Simulation summary

| Compound | Case | Functional | Remark | Net Rh growth per cycle (100 °C) [atoms/nm²] | Net Rh growth per cycle (200 °C) [atoms/nm²] | Net Rh growth per cycle (300 °C) [atoms/nm²] | Net Rh growth per cycle (400 °C) [atoms/nm²] |
|---|---|---|---|---|---|---|---|
| thermal ALD of Rh on Rh(100) from Rh(CH2CHCHCH2)Cp, then CH3OH | doses: 10 Pa for 2 s then 100 Pa for 10 s, with 5 s purges | a mean-field microkinetic model on r2SCAN+rVV10//rev-vdW-DF2 (worse than guessing on published processes) | this model missed its lab check; the precursor already loosens a ligand as it lands; the model has no sink for the precursor's carbon, so any that stays limits growth; saturation is unsure, as dense layers rebuild the surface; no growth of Rh, with solid C favoured; that may be false, as this functional puts deposition too far uphill | 0.00 | 0.00 | 0.00 | 0.00 |